First-principles data

PBEsol on HSE06 geometries run on wurtzite GaN (P63mc), Mn on Ga's site next to a vacancy of N, charge +1, spin 2, about Cs symmetry, nucleus: Ga with 3 N at 1.93 to 1.95 Å, 3.26 Å from the atom with the most spin, mean of 2 alike finished: e²qQ/h for ⁶⁹Ga = 41.2 MHz, net spin within the atom's Voronoi cell = 0.035 electrons
hybrid DFT (HSE06) run on monoclinic Ga2O3, N(O)–Fe(Ga) pair, charge +1, spin 5/2, on the Ga site with 6 O at a mean 2.00 Å and the O site with 3 Ga at a mean 1.87 Å, about Cs symmetry, nucleus: Ga with 4 O at 1.83 to 1.86 Å, 3.34 Å from the atom with the most spin, mean of 2 alike finished: e²qQ/h for ⁶⁹Ga = 15.8 MHz, asymmetry parameter η = 0.54, net spin within the atom's Voronoi cell = 0.006 electrons, s-projected spin magnetization within the atom's PAW sphere = 0.002 electrons, p contribution to the site's PAW-sphere spin magnetisation = 0.003 electrons, atomic d spin population ρd (PAW sphere) = 0.002 electrons